DFT results

Formula, Symmetry, System, Functional, Calculated band gap Eg [eV], observed
CaZrGa2Pb2(010), Amm2, film 8.7 angstroms in thickness, DFT-PBE, 0.00, -
MgZnSnSiN4, I-4, -, vdW-DF2, 1.96, -
ScGaIn2O6, R3, -, HSEsol, 3.92, -
rutile hafnium(IV) oxide(100), P42/mnm, film 9.6 angstroms in thickness, DFT-PBE, 4.24, bulk HfO2 (phase not stated): band gap = 5.9 eV
SrCaHfGeO6, F-43m, -, HSE06@PBE, 6.42, -
antimony arsenide, -, "thin film exposing the (11-20) face, ~10 Å thick, outermost Sb replaced by Bi", hybrid DFT (HSE06), 0.00, -
ScInGa2O6, R3, -, DFT (LDA), 3.00, -
In2GaAs2Sb, Imm2, "(100) surface, 6.5 Å film", DFT-PBEsol, 0.26, -
In2AlGaO6, Cm, -, PBE0@PBE, 4.55, -
Sn2S3Se, Pmc21, "nanosheet, 2 ML", HSE03, 1.41, -
indium monoantimonide, -, "thin film exposing the (110) face, ~9 Å thick, outermost Sb replaced by As", HSE06@PBE, 1.08, -
zinc-blende SiGe, F-43m, -, GW (G₀W₀@PBE), 0.95, "Si0.5Ge0.5 (alloy, amorphous): optical gap = 1.45 eV (film, hydrogenated a-Si,Ge:H, about 50 at.% Ge, glow discharge, Tauc plot)"
GeSiO4, P21/c, -, HSE06@PBE, 4.55, -
Sb2Se2Te, R3m, "nanosheet, 2 ML", HSE06@PBE, 0.56, -
Sb2BiBrI2, P21, -, HSE06@PBE, 0.40, -
In3PAsSb, Imm2, "(100) surface, 8.7 Å film", DFT (r2SCAN), 0.90, -